Calculated properties

According to r2SCAN meta-GGA, Nd₂Ni₁₂Ge₈H [P3m1] (spin-restricted) has a mass density of 8.53 g/cm3 and a total density of states (TDOS) at EF of 0.697 per eV per atom. According to r2SCAN meta-GGA, an aluminum interstitial defect (Alᵢ) in Mo₃Zn₃N [Fd3̄m] (remark: with one Zn atom pushed out of its site, with the framework broken) has an Eb of one added Al atom of -3.79 eV. According to the study of a defect (r2SCAN+rVV10, against HSE06's band edges), an antimony-on-selenium substitution (SbSe) in Ge₂As₂Se₅ [P3̄m1] has a defect formation energy for a midgap Fermi level, minimized over the allowed atomic chemical potentials of -0.10 eV. According to r2SCAN meta-GGA, Ca2Ni3O8 [C2/m] has a Wulff shape elongation of 1.2, a Wulff shape flatness of 1.05, a percentage of total facet area from the dominant form in the equilibrium morphology of 43 %, a weighted surface energy of the Wulff shape of 1.23 J/m², an E_form (5 nm NP) of -1.586 eV per atom and a sphericity of the equilibrium crystal shape of 0.91. At the DFT (PBEsol) level, a (011̄5) slab of Zr₅C₃As₂ [R3̄m] shows a surface energy per unit area of 1.91 J/m². At the r2SCAN meta-GGA level, Nb₃C [Pmmn] shows a volume of 15.3 Å³/atom. At the r2SCAN meta-GGA level, Y3GaO6 [Cmc21] shows an electron polaron level below the CBM of 2.23 eV, an electron self-trapping energy of 0.46 eV and an energy level below the CBM of an electron self-trapped on Y of 0.00 eV. According to HSE06 hybrid DFT, SiSe [Pnma] has a calculated E_gap of 0.00 eV. According to r2SCAN meta-GGA, SrCa₂Ag [Cmcm] (remark: the magnetic order is undecided) has a maximum on-site magnetic moment of 0.02 μ_B, a μ_0M_s of 0.02 T and a magnitude of the spin polarisation of the Fermi-level density of states of 5 %. According to r2SCAN+U ΔSCF, scaled to measurement, TlLaP₂S₆ [P2₁/c] has an estimated position of the lowest-energy 4f–5d absorption of trivalent cerium of 3.36 eV. At the r2SCAN meta-GGA level, a neutral Ba vacancy in Ba2Y2O5 [Ima2] shows a change in net magnetic moment per vacancy of 2 μ_B. According to r2SCANh, SrTi₂Nb₂O₆ [P4/mmm] has a net magnetic moment μ of 0.00 μ_B/atom.